cubic Cs3NaTiO4 in P213, No. 198 by a search for other structures (r²SCAN, from learned potentials' guesses) -> energy difference E(lowest other structure found) − E(crystal) -96 meV per atom